the reaction CH3CH(CH3)OH* → CH3CH(CH2)OH* + H* on Ru(0001) precovered with 2.9 PF3 per nm², 1.02 nm² cell
functional: rev-vdW-DF2
remark: this method missed its lab check on clean surfaces' barriers; any barrier to entering the layer is left out
ETS relative to the gas-phase reactant: -0.51 eV